First-principles data

Q: What does HSE06 on r²SCAN geometries give for the F-43m phase of SiGe with S-for-Ge substitution at 6.25% of the Ge positions (doping level 1.5×10²¹ cm⁻³) (ordered alloy supercell, periodic charge-neutral doping, pristine r2SCAN lattice constants, SOC not included) (remark: not checked against measurements; its carriers are neither clearly free nor bound)?
A: The ΔE_VBM (doped minus undoped, host cores aligned) is -0.195 eV, the retained spectral weight at the valence band maximum (VBM) is 92 % and the sulfur character of the valence band edge is 2.6 %.

Q: What does ωB97X-D3(BJ) give for the gas-phase ligand exchange GeCl4 + In(CH3)3 → GeCl3CH3 + In(CH3)2Cl?
A: The entropy of reaction at 298 K and 1 bar is 3.2 J/(mol K) and the reaction zero-point energy change ΔE_ZPE is 5.8 kJ/mol.

Task: estimate the r2SCAN result for Na on In's site in zinc-blende InP (F-43m) (net spin 0 μB at charge 0 and 1 μB at charge -1) (remark: the spin is unsure; one vibration describes it poorly; one charge would lose its carrier to a band; such barriers missed their lab check, and real ones can be far lower).
Answer: classical electron capture barrier at charge 0 from the configuration coordinate diagram 0.24 eV

Task: estimate the rev-vdW-DF2 result for *Ti(CH₃)Cl₃ + *AlI₂ → *Ti(CH₃)Cl₂ + *AlClI₂ on Al-terminated Al₃Ti(110).
Answer: Ti-Cl separation at the saddle point for the dissociating bond 3.38 angstrom, Cl-Al bond length in the transition state (forming bond) 2.32 angstrom, magnitude of the TS imaginary frequency with the slab atoms held fixed 17 cm⁻¹, net Bader charge of the adsorbate at the transition state -2.17 e and ΔZPE‡ (forward) -0.02 eV

Task: estimate the r2SCAN result for Ga on Si's site next to Mg on Si's site in 4H-SiC (P63mc) (4H polytype, charge 0, Cs symmetry).
Answer: average distance between the defect Mg atom and 4 neighboring C atoms 2.111 angstrom and total spin magnetic moment 3 μB

Task: estimate the r²SCAN+rVV10 result for an F atom (in F5W; bonded to W; F-W 1.89 Å) of the adsorbed product of the step S-H* + WF6 → S-WF5* + HF on Ge(100)-2×1 surface saturated with H–Ge–Ge–SH dimers, all oriented the same way within a row (adsorbed at an areal density of 0.78/nm²) (remark: the product may have lower forms).
Answer: z − z(top heavy atom of the adsorbate-free surface) 1.2 angstrom

Task: estimate the PBEsol on rescaled r²SCAN geometries result for sulfur trapped by the nitrogen vacancy in ZrN (zirconium mononitride) (Fm3̄m, no. 225) (remark: not checked against measurements; the lowest interstitial has a host atom off its site, which may take a high barrier to reach; in the undisturbed crystal it would dissolve less, bind to vacancies much more strongly and perhaps move faster; the small cell strains the interstitial, raising its energy).
Answer: log10 of the vacancy concentration per host atom required to trap 50% of the S at 100 °C -82.1, log10 of the vacancy concentration per host atom required to trap 50% of the S at 400 °C -45.0 and log10 of the vacancy concentration per host atom required to trap 50% of the S at 800 °C -27.8

Task: estimate the TASK on r²SCAN+rVV10 geometries result for a shorted capacitor of tetragonal (P4mm) PbZr0.5Ti0.5O3 (001) between Al(001) electrodes (16 cation planes thick, ending in (Zr,Ti)O2 below and PbO above, ordered alloy, fcc Al strained to fit the film, abrupt single-domain model, at the bottom electrode) (remark: the same calculation in r2SCAN+rVV10 missed its lab check; an electrode reconstructed; carriers spilled into the film in r2SCAN+rVV10, so barriers and fields reflect a pinned band edge, not the interface; includes any change in the interface's bonding).
Answer: electron barrier change ΔΦ_n upon polarization switching (away from the electrode minus toward it) -1.08 eV

Q: What does HISS give for the H-F pair (Hᵢ–F_O) in ordered Hf₀.₅Zr₀.₅O₂ (Pc, no. 7) (at an O site coordinated by 1 Hf and 2 Zr (mean distance 2.11 Å), magnetic moment 0 μB in charge state +2 and 1 μB in charge state +1) (remark: one charge is never the lowest (negative U); the pair isn't bound at some charges; such values missed their lab check)?
A: The vertical photoionization energy for electron emission from charge state +1 is 1.77 eV.

Q: What does HSE06 give for the Ge-Ge pair (GeY–GeY) in cubic yttria (Ia3̄, no. 206) (charge +1, spin 1/2, on the Y site with 6 O at a mean 2.28 Å and the Y site with 6 O at a mean 2.28 Å, about C1 symmetry, nucleus: O with 1 Ge at 1.89 Å and 3 Y at 2.37 to 2.47 Å, 1.89 Å from the atom with the most spin) (remark: this charge is never the stable one)?
A: The ¹⁷O principal hyperfine coupling constant (smallest in magnitude) is -46.9 MHz, the principal component of A(¹⁷O) with the second-largest magnitude is -46.9 MHz, the ¹⁷O HFC principal value A_ii (greatest in magnitude) is -97.0 MHz and the core-polarization contribution to the ¹⁷O isotropic hyperfine coupling constant is 13.0 MHz.

Q: What does r²SCAN+rVV10 give for the etch step *Zr + *OH + HF(g) + HF(g) → *Zr-F + HF(g) + H2O(g) (HF turning OH into H2O, with a second HF as the proton's relay) on hydroxylated m-ZrO₂(1̄11), 2.3 terminal OH, 2.3 bridging OH and 2.3 H₂O nm⁻² (simulation cell of 1.33 nm²) (remark: not checked against measurements; a higher saddle may lie on the way; a lower path may exist; the saddle covers only a later part of the step)?
A: The activation energy relative to the start of the reaction path is 0.25 eV, the TS energy relative to isolated reactants is -1.83 eV and the largest forward energy span between any two states of the reaction profile, including desorption is 1.56 eV.

Task: estimate the HSE06 ΔSCF on r²SCAN geometries result for the Ge-Ge pair (GeLa–GeLa) in A-type lanthana (charge 0, atom: Ge with 4 O at 1.76 to 1.82 Å, part of the defect) (remark: such values missed their lab check).
Answer: Ge 2p XPS chemical shift vs. Ge on the La site (q = +1) -0.20 eV

Q: What does r²SCAN+rVV10 give for an isolated Au adatom on a 1T-HfS₂ monolayer (remark: may depend on the cell and k-mesh)?
A: The shortest distance to an S atom at the transition state of the lowest-barrier hop is 2.44 angstrom, the transition-state height above the clean surface's topmost atom, for the lowest-barrier hop is 1.23 angstrom, the net atomic charge from Bader analysis at the saddle of the easiest hop is 0.21 e and the magnitude of the Hirshfeld atomic spin population N↑ − N↓ of the adatom at the easiest hop's saddle point is 0.01 μB.

Task: estimate the r²SCAN+rVV10 result for silver-doped Hf₀.₅Zr₀.₅O₂ in the polar Pca2_1 phase, Ag on 6.25% of cation sites with compensating V_O on 4.69% of O sites (zero external stress, one Hf₁₅Zr₁₅Ag₂O₆₁ SQS supercell, one domain, index 1 for the long axis and 3 for the polar axis, pointing along P relative to fluorite) (remark: not checked against measurements).
Answer: stiffness coefficient C44 67 GPa, stiffness coefficient C55 67 GPa and stiffness coefficient C66 88 GPa

Q: What does r²SCAN molecular dynamics give for the recoil ejection of F from the surface of fluorinated monoclinic HfO2(001), with 7.6 bridging F per nm², then modified (added HF: 0.9 per nm²) (outermost F coordinated to 1 Hf of the surface, one run after a 8.155 eV kick straight out along the normal, lateral cell area 1.06 nm², 0 K) (remark: the fragment may still share charge with the slab where its flight was stopped)?
A: The PE gain (t = 6.09 fs) is 1.31 eV, the PE gain (t = 12.93 fs) is 2.89 eV, the PE gain (t = 19.37 fs) is 3.87 eV, the PE gain (t = 28.06 fs) is 4.73 eV, the PE gain (t = 37.06 fs) is 5.28 eV and the PE gain (t = 47.56 fs) is 5.58 eV.

Task: estimate the r²SCAN on HSE06 geometries result for the P-C pair (PSi–CN) in Si₂N₂O (disilicon dinitride oxide) (Cmc2₁, no. 36) (charge +1, spin 1/2, about C1 symmetry, nucleus: O with 2 Si at 1.62 to 1.63 Å, 2.82 Å from the atom with the most spin) (remark: in a test radical the isotropic part was over 25% off the all-electron value).
Answer: ¹⁷O isotropic hyperfine coupling constant -6.03 MHz and ¹⁷O dipolar hyperfine coupling T (A∥ = a_iso + 2T) -4.11 MHz

Q: What does r²SCAN-D4/SMD//B3LYP-D4 give for aqueous Zr-O scission with HF as the etching species (Zr(OH)₃-OZr(OH)₃ cluster for ZrO₂) (6 additional explicit H₂O, etchant at 1 mol L⁻¹, path starting with binding of the new group at the metal center) (remark: this method missed its lab check; includes the metal's uptake of water; the metal may hold too few waters; forms with a further bridge, which can be much lower, were left out)?
A: The free-energy change from the separated reactants to the third intermediate at 25 °C (scissile bond intact, incoming non-water group coordinated to the metal) is -97.5 kJ/mol and the relative free energy of the product complex (PC) at 25 °C, with the sum of the isolated reactants set to zero is -116.8 kJ/mol.

Q: What does PBE0-D3(BJ)//ωB97X-D3(BJ) give for the gas-phase proton-transfer reaction In(CH₃)(NH₂)₂ + NH₃ → In(NH₂)₃ + CH₄?
A: The enthalpy of reaction at 298 K is -19.3 kJ/mol.

Q: What does PBEsol on HSE06 geometries give for K substituting for Ga (KGa) in beta-gallium(III) oxide (C2/m, no. 12) (charge +2, spin 2, on the Ga site with 4 O at a mean 1.84 Å, about C1 symmetry, nucleus: O with 3 Ga at 2.00 to 2.04 Å and 1 K at 2.26 Å, 3.79 Å from the atom with the most spin) (remark: a lower, rearranged state exists; the ground state is unsure)?
A: The ¹⁷O isotropic hyperfine coupling constant is -5.30 MHz, the ¹⁷O dipolar hyperfine coupling T (A∥ = a_iso + 2T) is -20.5 MHz, the ¹⁷O C_Q is -6.43 MHz and the Voronoi spin population of the atom is 0.533 electrons.

Task: estimate the DD-PBE0 on HSE06 geometries result for the O-Hf pair (Oᵢ–Hf_Al) in sapphire (aluminum oxide) (defect charge +2, electron spin 1/2, point symmetry ~C1).
Answer: spin population summed over all Al atoms -0.01 electrons, spin population summed over all Hf atoms 0.00 electrons and spin population summed over all O atoms 1.01 electrons

Q: What does optB86b-vdW on r²SCAN geometries give for vacancy-mediated Pd diffusion in ZrB₂ (zirconium diboride) (P6/mmm, no. 191) (Zr-site substitutional–vacancy pair, vacancy also on the Zr site) (remark: not checked against measurements; may not be converged with the cell's size)?
A: The vacancy–solute binding energy, positive for attraction is 0.23 eV.

Q: What does DD-PBE0 give for F on O's site in amorphous In-Ga oxide (In:Ga = 1:1) (at an O site originally bonded to Ga at 1.82 Å, In at 2.03 Å, Ga at 2.11 Å) (remark: a learned potential made the glass; not checked against measurements; one site in one model)?
A: The Fermi level, counted upwards from the conduction band minimum, at which the ion takes two electrons and parts into a neutral O vacancy and a distant ion (charge +1) is 0.04 eV.

Task: estimate the rev-vdW-DF2 result for SiH₄* decomposition to SiH₃* and H* on the (101̄5) face of ruthenium carrying 1.8 acetylacetonate groups per square nanometer (1.69 nm² cell, acac: acetylacetonate) (remark: this method missed its lab check on clean surfaces' barriers).
Answer: reverse E_a relative to isolated adsorbed products 0.30 eV and saddle-point energy with respect to the gaseous reactant -3.14 eV

Task: estimate the DD-RSH-CAM result for Ce substituting for Y (CeY) in Al₃N₄Y (Cm, no. 8) (atomically ordered alloy) (remark: not checked against measurements).
Answer: ZPL (h⁺ capture at q = 0) 2.92 eV, structural relaxation energy after a defect of charge 0 captures a hole 0.82 eV, average vibrational quantum for hole capture by a center of charge 0 85 meV, lower bound on the Huang–Rhys factor S for hole capture in charge state 0 9.6, classical activation energy for non-radiative capture of a hole by the defect with charge 0 1.35 eV and luminescence band maximum for radiative capture of a hole by the defect with charge 0 2.10 eV